Computed values

the aqueous cleavage of the Si-O bond of SiF-O at a bridgehead of the cage Si(OSiH2O)3SiH (a cluster model of SiO2) by F⁻, 3 further explicit waters, etchant at 1 mol/L, associative path by LC-ωPBE-D3(BJ)/SMD//B3LYP-D4 (remark: this method missed its lab check; the change with temperature is unreliable) -> log10 k (Eyring, per bond, k in s⁻¹, 80 °C, 1 M etchant) 2.1
normal-density SiO2 continuous random network generated by bond switching, reaction Si-O + HBr → Si-Br + H-O of one molecule with one Si-O bond, initial state with the molecule next to one representative site: d(Si–O) = 1.6 Å, ∠Si–O–Si = 147°, attacked Si neighbors 4 O, leaving O neighbors 2 Si by r2SCAN+rVV10 (remark: the glass is a bond-switching model) -> attacked-Si Bader charge 3.27 e, net atomic charge of the leaving O from Bader analysis -1.63 e, AIM charge on the bromine atom from the reactant molecule -0.19 e, transferred-H Bader charge 0.21 e
Cl/NH-terminated β-Si3N4(0001) (6.0 Cl/nm², 6.0 NH/nm²), etch step Cl2(g) → Cl (near the surface, with no covalent bond to it) + Cl (on the site's own Si), with the surface's Si-Cl parted, which frees Cl, where Cl isn't free, but shares its unpaired electron with Cl, 2.6 Å away (the first reaction of Cl2 near the Si-N back bond (to *N) of (*N)2(*NH)SiCl), simulation cell with a 1.50 nm² cross-section parallel to the surface by RPBE//r2SCAN+rVV10 (remark: not checked against measurements) -> adsorption energy before reaction (negative if bound) 0.14 eV, energy change from the separated reactants to the product 2.70 eV
amorphous In-Ga-Zn oxide (In:Ga:Zn = 3:2:1), Zn atom (bonded to 4 O; 2.47 Å from the defect) at interstitial H (charge -1; as a hydroxyl; nearest metals Zn at 2.2 Å, Zn at 2.4 Å, Zn at 2.5 Å, In at 3.0 Å and In at 3.1 Å) by r²SCAN (remark: such values missed their lab check; a learned potential made the glass; the structure isn't a minimum in HSE06; it may ionize in a larger cell; metals trap two of the electrons, and in HSE06 such forms are almost never as stable as charge +1) -> ⁶⁷Zn NQCC (C_Q) 36.8 MHz, electric-field-gradient (EFG) asymmetry η 0.31
rutile tin dioxide, lanthanum dopant on a tin site (LaSn) by DD-RSH-CAM (remark: less sure for a partly filled d or f shell; the carriers may be the host's own; a charge may not be stable; the host's gap may be too wide; this method missed its lab check) -> transition level ε(+1/0) measured from the VBM 1.53 eV, transition level ε(+1/0) measured down from the CBM 2.61 eV
a-HfO2 (6.7 F/nm²), surface Hf atom (bonded to 6 O, and to Cl of the adsorbate; 4.0 Å below the adsorbate-free surface's top heavy atom) beside intact adsorbed Cl2, adsorbate coverage of 0.84 per nm² by PBEsol ΔSCF on r2SCAN+rVV10 geometries (remark: its lab check passed, but had no case like this; one small patch, and a learned potential made the glass; the surface is metastable, as it has a lower form; less sure for a transition metal in a compound) -> Hf 4f7/2 chemical shift referenced to the substrate's own Hf 4f7/2 line -0.01 eV
Ge(100)-p(2×2) (clean, buckled dimers), N atom (bonded to N and C, and to Ge of the surface) of intact adsorbed benzotriazole, adsorbate coverage of 0.78 per nm² by HSE06 ΔSCF on r2SCAN+rVV10 geometries (remark: its lab check passed, but had no case like this; less sure, as electrons probably drifted into a level that the hole pulls down) -> N 1s binding energy (referenced to the vacuum level of the adsorbate-free surface, calibrated to one measured line) 405.78 eV
vitreous GeSe, reaction Ge-Ge + H2 → Ge-H + H-Ge of one molecule with one Ge-Ge bond, one site selected for a low-lying transition state, d(Ge–Ge) = 2.7 Å, attacked Ge with 3 Se and 1 Ge neighbors, leaving Ge with 2 Se and 2 Ge, ∠ at the latter = 101°, 113° and 127° from this bond by r2SCAN+rVV10 (remark: barely checked against measurements; a learned potential made the glass; other bonds change too; probably about 0.2 eV too low, to judge by coupled cluster on molecules) -> energy of the transition state with respect to the separated reactants (free molecule and glass) 0.86 eV, ETS − E(lowest state of the molecule beside the bond) 0.41 eV
TiN (100) surface, no adsorbates, etch step O2(g) → 2 O (each on 1 Ti) (O2 breaking its O-O bond), simulation cell with a 1.16 nm² cross-section parallel to the surface by transition-state theory on rev-vdW-DF2//r2SCAN+rVV10 (remark: not checked against measurements) -> log10 of the surface reaction rate constant in s⁻¹ at 25 °C, from the adsorbed state 10.2, log10 of the surface reaction rate constant in s⁻¹ at 250 °C, from the adsorbed state 11.6, log10 of the surface reaction rate constant in s⁻¹ at 600 °C, from the adsorbed state 12.3
the reaction CH3CH2CH2CH3* → CH3CH2CH2CH2* + H* on Si-terminated TiSi(210) (axes b < c < a) by RPBE//rev-vdW-DF2 (remark: not checked against measurements) -> energy change of the surface reaction, each species adsorbed on its own 0.74 eV
the reaction Al(CH3CH(CH2)CH3)3Cl* + RuCl3* → Al(CH3CH(CH2)CH3)2Cl* + Ru(CH3CH(CH2)CH3)Cl3* on Al/Ru-terminated RuAl(110) by optB88-vdW//rev-vdW-DF2 (remark: the same calculation in rev-vdW-DF2 missed its lab check) -> ETS − EIS, with the reactants adsorbed separately as the initial state 0.55 eV
reaction Al(CH3)3* → Al(CH3)2* + CH3* on Al/Ni-terminated NiAl(110) precovered with 2.4 dmap per nm², 1.64 nm² cell, dmap: 1-dimethylamino-2-propoxide by r2SCAN+rVV10//rev-vdW-DF2 (remark: the same calculation in rev-vdW-DF2 missed its lab check on clean surfaces' barriers; the layer rearranges into a higher form than its reference, and a lower one may exist; the layer rearranges into a lower form than its reference; the layer has a lower arrangement that the search missed; the saddle has no imaginary mode on a rigid slab) -> activation energy of the reverse reaction from the separately adsorbed products 0.77 eV
amorphous In-Ga-Zn oxide (In:Ga:Zn = 2:1:2), O atom (bonded to 1 In, 1 Ga and 2 Zn; 3.55 Å from the defect) at interstitial H (charge +1; as a hydroxyl; nearest metals Zn at 2.5 Å, Ga at 2.5 Å, Zn at 2.5 Å, In at 2.7 Å and In at 2.7 Å) by LAK on r2SCAN geometries (remark: such values missed their lab check; a learned potential made the glass; includes a lasting rearrangement of the glass) -> oxygen-17 quadrupolar coupling C_Q 2.22 MHz
elementary step Si3H8* ⟶ SiH3SiH2* + SiH3* on NbSi2(10-12) (Si termination) precovered with 7.8 CH3O/nm², 1.53 nm² of surface per periodic cell by RPBE//rev-vdW-DF2 (remark: the surface itself rearranges; only an estimate, as no saddle converged; it binds differently on the clean surface; the clean surface's value is doubtful) -> ΔETS relative to the clean surface (gas-phase reference for both) 3.12 eV
zinc-blende gallium arsenide [No. 216], tungsten interstitial (W_i), charge +3, spin 3/2, about Td symmetry, nucleus: As with 4 Ga at 2.51 to 2.53 Å and 1 W at 2.81 Å, 2.81 Å from the atom with the most spin, mean of 6 alike by r2SCAN on HSE06 geometries (remark: the isotropic part lacks core polarization; in a test radical the isotropic part was over 25% off the all-electron value) -> isotropic part of the ⁷⁵As hyperfine interaction 8.81 MHz, ⁷⁵As dipolar hyperfine coupling A_dip (A∥ = A_iso + 2A_dip) 12.0 MHz
Si(111) bearing one H on each top Si atom, 5.2 per nm² of these then exchanged for Cl, one impact of a neutral 25 eV Ar atom, θ = 0° from the surface normal, impact parameter b = 1.16 Å (Cl, height 2.0 Å) and 1.16 Å (Si, depth 0.1 Å), T_slab = 0 K, depth = 0 at the topmost host atom, negative above by r2SCAN molecular dynamics (remark: one trajectory, not a mean) -> projectile kinetic energy at 34.8 fs 12.17 eV, projectile kinetic energy at 43.3 fs 11.12 eV, projectile kinetic energy at 79.4 fs 4.24 eV, projectile kinetic energy at 141 fs 1.18 eV, projectile kinetic energy at 231.5 fs 1.93 eV, projectile kinetic energy at 293.9 fs 2.03 eV